1. Ca2Ni2Zn15 in #166: DFT-r2SCAN ε″ (interband, 3 eV) 11, ε″ (interband, 5 eV) 5.5
2. CoNi2Cu in #166: DFT-r2SCAN ε″ (interband, 3 eV) 13, ε″ (interband, 5 eV) 4.1
3. YPdGa2 in #63: DFT-r2SCAN ε″ (interband, 0.5 eV) 32, ε″ (interband, 0.75 eV) 25, ε″ (interband, 1 eV) 29, ε″ (interband, 1.25 eV) 31, ε″ (interband, 1.5 eV) 25, ε″ (interband, 2 eV) 18
4. BaRu4Ge4 in #87: DFT-r2SCAN ε″ (interband, 3 eV) 16, ε″ (interband, 5 eV) 8.2
5. CaAu6In in #200: DFT-r2SCAN ε″ (interband, 0.5 eV) 54, ε″ (interband, 0.75 eV) 44, ε″ (interband, 1 eV) 39, ε″ (interband, 1.25 eV) 41, ε″ (interband, 1.5 eV) 22, ε″ (interband, 2 eV) 11
6. Sr3Ni2 in #65: DFT-r2SCAN ε″ (interband, 3 eV) 6.6, ε″ (interband, 5 eV) 1.9
7. ZnGaAl2 in #194: DFT-r2SCAN ε″ (interband, 3 eV) 6.7, ε″ (interband, 5 eV) 1.3
8. AlZr4Se8 in #216: DFT-r2SCAN ε″ (interband, 0.5 eV) 23, ε″ (interband, 0.75 eV) 8.9, ε″ (interband, 1 eV) 6.4, ε″ (interband, 1.25 eV) 4.0, ε″ (interband, 1.5 eV) 1.8, ε″ (interband, 2 eV) 2.1
9. TaWMn4 in #216: DFT-r2SCAN ε″ (interband, 0.5 eV) 98, ε″ (interband, 0.75 eV) 62, ε″ (interband, 1 eV) 59, ε″ (interband, 1.25 eV) 49, ε″ (interband, 1.5 eV) 41, ε″ (interband, 2 eV) 33
10. Ca8Pt3Au2 in #65: DFT-r2SCAN ε″ (interband, 3 eV) 3.9, ε″ (interband, 5 eV) 4.3
11. Ba2Ir3PdSn4 in #115: DFT-r2SCAN ε″ (interband, 3 eV) 8.1, ε″ (interband, 5 eV) 6.7
12. La2Au5Al8Si2 in Cmmm: DFT-r2SCAN ε″ (interband, 3 eV) 13, ε″ (interband, 5 eV) 7.1
13. NbW2B4 in #71: DFT-r2SCAN ε″ (interband, 3 eV) 11, ε″ (interband, 5 eV) 11
14. AgPtO3 in #227: DFT-r2SCAN ε″ (interband, 3 eV) 6.6, ε″ (interband, 5 eV) 8.7
15. Mg8Au3Bi2 in #65: DFT-r2SCAN ε″ (interband, 0.5 eV) 30, ε″ (interband, 0.75 eV) 30, ε″ (interband, 1 eV) 34, ε″ (interband, 1.25 eV) 31, ε″ (interband, 1.5 eV) 21, ε″ (interband, 2 eV) 20
16. Ca2RhPd in P4/mmm: DFT-r2SCAN ε″ (interband, 3 eV) 5.1, ε″ (interband, 5 eV) 4.7